Computed values

With r2SCAN+rVV10//rev-vdW-DF2, we obtain for HfHNCl(a) → HfNCl(a) + H(a) on HfN(100)-Hf/N (remark: the same calculation in rev-vdW-DF2 missed its lab check; the program warned about an electronic state) an activation barrier from the adsorbed reactant of 1.08 eV. Calculations on the elementary step C2H4* + * → CH2CH* + H* on Mo5Si3(110) with Si termination with rev-vdW-DF2 (remark: this method missed its lab check) yield an activation barrier from the adsorbed reactant of 0.78 eV and an energy of the transition state relative to the gas-phase reactant of -0.67 eV. Calculations on the dissociation of adsorbed CH3C(N)NC(CH2)CH2O into adsorbed CH3C(N)NC(CH2)CHO and H on Cu(111) with RPBE//rev-vdW-DF2 yield an activation barrier from the adsorbed reactant of 0.95 eV. With RPBE//rev-vdW-DF2, we obtain for the dissociation of adsorbed SiH3 into adsorbed SiH2 and H on Ru(10-11) an activation barrier from the adsorbed reactant of 0.06 eV. With r2SCAN+rVV10//rev-vdW-DF2, we obtain for the elementary step Rh(CH2CHCCH2)* + * → Rh* + CH2CHCCH2* on Rh(211) (remark: the same calculation in rev-vdW-DF2 missed its lab check; the slab's lower magnetic state isn't used) an activation barrier from the adsorbed reactant of 0.37 eV. With optB88-vdW//rev-vdW-DF2, we obtain for CH3C(CH2)(CH3)N* → CH3C(CH)(CH3)N* + H* on the Si-terminated (10-11) surface of hexagonal MoSi2 (remark: the same calculation in rev-vdW-DF2 missed its lab check) an activation barrier from the adsorbed reactant of 1.14 eV. With optB88-vdW//rev-vdW-DF2, we obtain for the reaction cyclo[CH2CH2CHCHCH]* → CpH* + H* on Si-terminated TiSi(210) (axes b < c < a) (remark: the same calculation in rev-vdW-DF2 missed its lab check) an activation barrier from the adsorbed reactant of 0.75 eV. With rev-vdW-DF2, we obtain for the reaction SiIN(C(CH3)(NCH3))(CH3)* → Me-amd* + SiI* on Si-terminated NiSi2(111) (Me-amd: N,N'-dimethylacetamidinate) (remark: this method missed its lab check; a lower path, on which other bonds change too, may exist) an activation barrier from the adsorbed reactant of 0.87 eV. With rev-vdW-DF2, we obtain for the dissociation of adsorbed CH2F2 into adsorbed CHF2 and H on Ir(211) (remark: this method missed its lab check) an activation barrier from the adsorbed reactant of 0.35 eV and an energy of the transition state relative to the gas-phase reactant of 0.07 eV. Calculations on the reaction HCl* → Cl* + H* on Si-terminated C54-TiSi2(111) precovered with 7.3 Cl per nm² (1.36 nm² cell) with r2SCAN+rVV10//rev-vdW-DF2 (remark: the same calculation in rev-vdW-DF2 missed its lab check on clean surfaces' barriers; the surface itself rearranges; the layer rearranges into a lower form than its reference; the layer has a lower arrangement that the search missed; counts from the reactant's rearranged layer; the top may be too high, as its layer is in a higher form than the reactant's; may include a further rebuilding of the surface) yield an activation barrier from the adsorbed reactant of 0.18 eV. Calculations on the dissociation of adsorbed CH3C(CH3)N into adsorbed CH3C(CH2)N and H on Co(0001) with rev-vdW-DF2 (remark: this method missed its lab check) yield an activation barrier from the adsorbed reactant of 0.84 eV. With optB88-vdW//rev-vdW-DF2, we obtain for the reaction Ti(C2H5)F3* → Ti(C2H4)F3* + H* on Al-terminated γ-TiAl(110) (remark: the same calculation in rev-vdW-DF2 missed its lab check; the barrier may be too low, as DFT didn't follow the whole path) an activation barrier from the adsorbed reactant of 0.74 eV. With r2SCAN+rVV10//rev-vdW-DF2, we obtain for the dissociation of adsorbed SiH2Cl2 into adsorbed SiH2Cl and Cl on W(110) (remark: the same calculation in rev-vdW-DF2 missed its lab check; it probably has a faster way to split) an activation barrier from the adsorbed reactant of 0.04 eV and an energy of the transition state relative to the gas-phase reactant of -3.12 eV. With rev-vdW-DF2, we obtain for the dissociation of adsorbed SiOH into adsorbed OH and Si on Mo(111) (remark: this method missed its lab check) an activation barrier from the adsorbed reactant of 0.25 eV. With optB88-vdW//rev-vdW-DF2, we obtain for the reaction Al(Me-amd)(C2H5)* → Al(Me-amd)* + C2H5* on Al-terminated RuAl(100) (Me-amd: N,N'-dimethylacetamidinate) (remark: the same calculation in rev-vdW-DF2 missed its lab check) an activation barrier from the adsorbed reactant of 1.28 eV. With r2SCAN+rVV10//rev-vdW-DF2, we obtain for the reaction H2* → 2 H* on Si-terminated CoSi2(111) precovered with 16.1 Si per nm² (A = 1.12 nm²) (remark: the same calculation in rev-vdW-DF2 missed its lab check on clean surfaces' barriers) an activation barrier from the adsorbed reactant of 0.63 eV, a reverse activation barrier from the separately adsorbed products of 1.64 eV and an energy of the transition state relative to the gas-phase reactant of 0.59 eV.